a free-standing (011) film of 8 cation layers cut from polar orthorhombic (Pca21) HfO2 (polar axis c, in-plane lattice relaxed, with areas as cut, with 1 × (OH⁻ added on the positive face and H⁺ added on the negative face) per 37 Å² cell) was studied in r²SCAN+rVV10 (remark: not checked against measurements), where its mean bond length of O bound to 2 cations (at the polarization's negative face) equals 2.03 Å, its mean Bader charge of O bound to 2 cations (at the polarization's negative face) equals -1.30 e, its mean bond length of O bound to 3 cations (at the polarization's negative face) equals 2.10 Å, its mean Bader charge of O bound to 3 cations (at the polarization's negative face) equals -1.31 e, its mean bond length of OH bound to 2 cations (at the polarization's negative face) equals 2.19 Å and its mean Bader charge of OH bound to 2 cations (at the polarization's negative face) equals -0.71 e.
a freestanding (101)-oriented nonpolar Pbcn ZrO2 thin film with a thickness of 7 cation layers (indexed with a = 5.0 Å, b = 5.6 Å, c = 5.2 Å, no adsorbates) was studied in r²SCAN+rVV10 (remark: not checked against measurements; the Pbcn crystal isn't quite a minimum), where its mean bond length of O bound to 2 cations (at the face with the lower vacuum level) equals 2.03 Å, its mean Bader charge of O bound to 2 cations (at the face with the lower vacuum level) equals -1.29 e, its mean bond length of O bound to 3 cations (at the face with the lower vacuum level) equals 2.17 Å and its mean Bader charge of O bound to 3 cations (at the face with the lower vacuum level) equals -1.33 e.